Calculated properties

Crystal	Space group	System	Method	Remark	Result
uncovered (110) face of tungsten	-	Cl atom (in Cl3Si; bonded to Si, and to W of the surface; one of 2 alike) of the adsorbed product of the step SiCl4 → SiCl3* + Cl*, coverage 0.88 per nm²	RPBE ΔSCF on r2SCAN+rVV10 geometries	its lab check passed, but had no case like this; the product may have lower forms	binding energy of the Cl 2p3/2 photoemission line (zero at the Fermi level, calibrated using one measured line) 199.30 eV
copper	Fm-3m, cubic	unsupported 1.14-nm-thick nanosheet with (110) faces, made, 9 atomic layers, with 5.5 Cl atoms/nm² adsorbed in an ordered layer on the top face	r²SCAN	not checked against measurements	surface binding energy per adsorbed Cl atom with respect to ½ Cl2 (negative if favourable, not ZPE-corrected) -2.36 eV
Mo on the Co site at the CSL interface between Si-terminated CoSi2(111) and Ru(0001)	-	one solute atom per 0.86 nm², matched at 7:13 surface cells, rotated by 5.2°, Ru strained by 2% and 2%	r²SCAN	not checked against measurements; an idealized interface, with no sites tried inside the Ru; the conductor would break within itself first	free-surface segregation energy from its most stable form, off the lattice sites beside an empty Co site, in bulk CoSi2 (negative if bound) (solute on the CoSi2 fracture surface) -0.78 eV
amorphous Si3N4 with 4.3 NH2 and 4.3 NH per nm²	-	etch step (*N)2SiF2 + HF(g) → (*N)SiF3 + *NH (HF breaking the Si-N back bond, with a neighbouring group of the surface as the proton's relay; once the site has reacted with 1 HF), at the Si that starts bonded to F at 1.59, F at 1.61, N at 1.73 and N at 1.75 Å, whose 1.73 Å bond breaks, 1.16 nm² cell	r2SCAN+rVV10	its edge-sharing tetrahedra may be unusually reactive; one patch of a glass that a learned potential made; one site of one small amorphous model; the surface is metastable, as it has a lower form	ΔZPE_rxn (separated reactants → product) 0.13 eV
dissociation of adsorbed HCHO into adsorbed CH2 and O on C6H6-precovered Mo(110) (1.7 C6H6 per nm²)	-	1.75 nm² cell	harmonic transition-state theory on r2SCAN+rVV10//rev-vdW-DF2	the same calculation in rev-vdW-DF2 missed its lab check on clean surfaces' barriers	lg(k_fwd/s⁻¹) at 200 °C 8.3; lg(k_fwd/s⁻¹) at 300 °C 9.2; lg(k_fwd/s⁻¹) at 400 °C 9.8; log10 of the reverse rate constant in s⁻¹ at 300 °C, per site at unit coverages -7.1
aqueous oxidation of the Si-B bond of SiH2(OH)-BH3⁻ (a cluster model of boron-doped silicon) by H2O2 with NH3	-	3 further explicit waters, etchant at 1 mol/L, its parts already together, one-step oxidation	DLPNO-CCSD(T)/CBS//B3LYP-D4 plus ωB97M-V/SMD solvation	this method missed its lab check	relative Gibbs energy of the pre-reactive complex (25 °C, separated reactants as zero) 22.9 kJ mol⁻¹; ΔG‡ relative to separated reactants (Si-O and B-O forming, Si-B and O-O breaking, 25 °C) 99.0 kJ mol⁻¹; Gibbs free energy of the product complex relative to the separated reactants at 25 °C -474.3 kJ mol⁻¹
the gas-phase protolysis MoO2(NH2)Cl + NH3 → MoO2(NH2)2 + HCl	-	-	ωB97X-D3(BJ)	-	d(Mo-Cl) for the reacting bond of reactant 1 2.27 Å; Mayer bond index for the Mo-Cl bond that reacts in the first reactant 0.95; Hirshfeld partial charge on the Mo atom of the first reactant 0.91 e; bond distance d(H–N) (reactant 2, reacting bond) 1.01 Å; H–N Mayer bond order in the second reactant (reacting bond) 1.00
uncovered (111) face of iridium	-	band of the Si-H stretch of SiH bonded to three Ir (one mode per cell) at the reacting site after the step SiH2Cl* → SiH2* + Cl* (earlier: SiH2Cl2 dissociates at its bond to Cl), 1.0 nm² cell	rev-vdW-DF2	not checked against measurements; one H had left the Si atom beforehand, which the equation doesn't show; the product may have lower forms	infrared intensity per cell for polarization perpendicular to the surface 23 km/mol